Ta<sub>2</sub>Y<sub>2</sub>SrO<sub>9</sub> (No. 139), at 4 GPa by DFT (PBEsol) → volume 12.9 Å³/atom
GaGeInO4 (R3m) by DFT (PBEsol) → volume 13.0 Å³/atom
ordered AlP<sub>0.25</sub>As<sub>0.25</sub>Sb<sub>0.5</sub> (No. 160) by DFT (PBE) → volume 26.1 Å³/atom
HgZn<sub>5</sub>STe<sub>5</sub> (No. 8) by Stillinger-Weber (force field) → volume 27.6 Å³/atom